First-principles data

compound; space group; system; method; result
titanium nitride (TiN); Fm-3m; antimony diffusing interstitially; DFT-r2SCAN; "QTAIM (Bader) net atomic charge of Sb at the saddle point 0.39 e; m_Sb at the TS 0 Bohr magnetons; defect relaxation volume in the saddle-point configuration 35.9 Å³; shortest Sb–N separation in the transition-state geometry 2.06 Å; shortest Sb–Ti separation in the transition-state geometry 2.36 Å"
tungsten carbide (WC); P-6m2; antimony on the tungsten site (Sb_W); DFT-r2SCAN; "QTAIM atomic charge q(Sb) 1.33 e; Sb site moment, m(Sb) 0 Bohr magnetons; relaxation volume ΔV_rel 4.9 Å³; shortest antimony-carbon distance 2.32 Å; shortest antimony-tungsten distance 2.86 Å"